Computed values

| Compound | Case | Functional | Remark | Quadrupole coupling C_Q of ¹¹⁵In [MHz] |
|---|---|---|---|---|
| a-In₂O₃ | In atom (bonded to 5 O; to 6 O without the defect; 1.93 Å from the defect) at an O vacancy (charge +2; the missing O was bonded to 4 In; nearest metals In at 1.9 Å, In at 2.3 Å, In at 2.6 Å, In at 2.8 Å and In at 3.0 Å) | LAK on r2SCAN geometries | such values missed their lab check, which had only other elements; a learned potential made the glass | 298 |